DFT results

Mn5Co3 (Im-3m) was studied in r2SCAN+rVV10, where its density of states within about 0.2 eV of the Fermi energy equals 0.782 states/eV per atom, its spin polarisation in the vicinity of the Fermi level equals 52.36 % and its maximum spin magnetic moment on a single atom equals 3.566 μ_B. Within LDA, O2 Se1 Sr1 V1 (P4/mmm) (lattice parameters set to SrNbO₂Se values) is found to have a density of states within about 0.2 eV of the Fermi energy of 0.521 states/eV per atom. Within PBEsol, Co3 Fe2 Pt3 (P4mm) is found to have a density of states within about 0.2 eV of the Fermi energy of 0.831 states/eV per atom, a spin polarisation in the vicinity of the Fermi level of -35.82 % and a maximum spin magnetic moment on a single atom of 2.900 μ_B. Ir1 Mo1 O5 (Amm2) (ε_biax = +1.2% in the (001) plane) was studied in rSCAN, where its density of states within about 0.2 eV of the Fermi energy equals 0.260 states/eV per atom. Within r²SCAN, Al3 Pd4 Sn1 (R3) (lattice parameters set to Pd₄Al₃Ge values) is found to have a density of states within about 0.2 eV of the Fermi energy of 0.189 states/eV per atom. Hf1 W4 Zr1 (F4̄3m) (ε_biax = +1.5% in the (001) plane) was studied in PBE, where its density of states within about 0.2 eV of the Fermi energy equals 0.437 states/eV per atom, its strain energy per atom equals 7.853 meV atom⁻¹ and its average in-plane stress (σxx + σyy)/2 (tensile > 0) equals 4.506 GPa. As1 C1 Mg2 Y1 (P4mm) was studied in r²SCAN, where its density of states within about 0.2 eV of the Fermi energy equals 0.060 states/eV per atom. Within PBE+D3(BJ), Al2B2N3Sb (P3m1) is found to have a density of states within about 0.2 eV of the Fermi energy of 0.091 states/eV per atom. Within PW91, titanium aluminide (Pm3̄m) (lattice parameters set to TiCu values) is found to have a density of states within about 0.2 eV of the Fermi energy of 1.035 states/eV per atom and a Fermi-surface average of vF of 2.885 10⁵ m/s. Within PBE, hcp iridium (P6₃/mmc) is found to have a density of states within about 0.2 eV of the Fermi energy of 1.147 states/eV per atom. Within LDA, C2 Si1 Ta1 (P6₃mc) is found to have a density of states within about 0.2 eV of the Fermi energy of 0.342 states/eV per atom. Within r²SCAN, W3Nb4 (R-3m) is found to have a density of states within about 0.2 eV of the Fermi energy of 0.892 states/eV per atom. Within r²SCAN, Ag5 Cu1 Sn2 (Pmm2) is found to have a density of states within about 0.2 eV of the Fermi energy of 0.272 states/eV per atom. Within PBE, TaMn3Zn4 (Cmmm) (+1.5% biaxial strain in the (100) plane) is found to have a density of states within about 0.2 eV of the Fermi energy of 0.608 states/eV per atom, a spin polarisation in the vicinity of the Fermi level of -17.19 % and a maximum spin magnetic moment on a single atom of 2.932 μ_B. Co1 Ni3 Si4 (Pm) was studied in r²SCAN, where its density of states within about 0.2 eV of the Fermi energy equals 0.247 states/eV per atom. La1 Ru3 Sb1 Si1 (P6̄m2) (+1.6% [11̄00] uniaxial strain, lateral dimensions fixed) was studied in PBE, where its density of states within about 0.2 eV of the Fermi energy equals 0.851 states/eV per atom.